Simulation summary

bare (0001) β-Si3N4, surface Si atom (bonded to 3 N, and to C of the adsorbate; 0.2 Å below the adsorbate-free surface's top heavy atom; one of 2 alike) beside reacted AlMe2Cl (split into Al (on N), 2 × CH3 (on Si) and Cl (on Si)), coverage 0.67 per nm² | r²SCAN on r²SCAN+rVV10 geometries (remark: the surface is metastable, as it has a lower form; other products may be lower) | initial-state Bader charge of Si (no core hole) 2.98 e | Q_Bader of Si (final state, incl. core-hole charge) 2.59 e